Simulation summary

Compound  Space group  Case  Theory  Remark  Result
wurtzite GaN  P6$_3$mc  nearest-neighbor $\mathrm{B_{Ga}}$–$\mathrm{V_{Ga}}$ pair, charge -2, C1 symmetry, local vibrational mode: the 3rd highest of 5 found about its light atoms, in a phonon gap  r2SCAN  its lab check passed, but had no case like this; the defect has a further local mode, which wasn't calculated  harmonic wavenumber 450 cm-1; harmonic wavenumber (¹⁰B in place of ¹¹B at the defect's B) 454 cm-1
4H-SiC  P6$_3$mc  nearest-neighbor $\mathrm{Si_{C}}$–$\mathrm{V_{C}}$ pair, 4H polytype, charge -1, C1 symmetry, local vibrational mode: the 2nd highest of 2, in a phonon gap  PBEsol at r²SCAN's lattice  its lab check passed, but had no case like this  harmonic wavenumber 633 cm-1
amorphous InGaZnO$_4$ slab bearing 6.9 OH per square nanometer of surface  -  band of the rock of CH3 bonded to Sn (the higher in wavenumber of 2 such; 3 modes per cell) at the reacting site before the step O-SnMe3* + H2O → O-SnMe2(OH)* + CH4 (earlier: SnMe4 binds at O-H and loses Me as CH4), 1.2 nm² cell  rev-vdW-DF2  such values missed their lab check in r2SCAN+rVV10; one small patch, and a learned potential made the glass  harmonic wavenumber (intensity-weighted mean) 774 cm-1
amorphous SiO$_2$ slab bearing 4.1 OH per square nanometer of surface  -  band of the skeletal bend at N bonded to two C and Hf (mixed with the skeletal bend at Hf bonded to two N and two O; one mode per cell) at the reacting site before the step O-H* + (O)2Hf(NEtMe)2* → (O)3Hf(NEtMe)* + HNEtMe (earlier: Hf(NEtMe)4 binds at O-H and loses NEtMe as HNEtMe, then the grafted group loses NEtMe as HNEtMe to another O-H), 1.5 nm² cell  rev-vdW-DF2  such values missed their lab check in r2SCAN+rVV10; one small patch, and a learned potential made the glass  harmonic wavenumber 432 cm-1
ruthenium(0001) carrying a quarter monolayer of oxygen in hcp hollows, (2×2)  -  band of the symmetric C-H stretch of CH3 bonded to Pt (3 modes per cell) at the reacting site after the step Pt(MeCp)Me3 → C9H15Pt* + H* (Pt(MeCp)Me3 dissociates at a C-H bond of the ring's methyl), 1.0 nm² cell  rev-vdW-DF2  such values missed their lab check in r2SCAN+rVV10; the product may have lower forms  harmonic wavenumber (intensity-weighted mean) 2937 cm-1
surface-hydroxylated α-Al$_2$O$_3$(0001) with bridge-bonded OH at an areal density of 15.3 nm⁻²  -  band of the Al-O stretch of OH bonded to two Al (one mode per cell) at the reacting site after the step O-H* + SiCl4 → O-SiCl3* + HCl, 1.4 nm² cell  PBEsol  such values missed their lab check in r2SCAN+rVV10; the product may have lower forms; less sure, as it couples to atoms that were held  harmonic wavenumber 669 cm-1
2H-WSe$_2$  -  nearest-neighbor $\mathrm{Nb_{W}}$–$\mathrm{O_{Se}}$ pair, 2H polytype, at the measured lattice, charge -1, Cs symmetry, local vibrational mode: the highest of 5  PBEsol  -  harmonic wavenumber 512 cm-1
Si(110) covered with hydrogen except at the reacting site  -  band of the umbrella of SiH3 bonded to Si (one mode per cell) at the reacting site after the step Si2H6(g) → Si2H5* + H* (at two bonded surface atoms (bare Si and bare Ge)), 1.3 nm² cell  PBEsol  the product may have lower forms  harmonic wavenumber 811 cm-1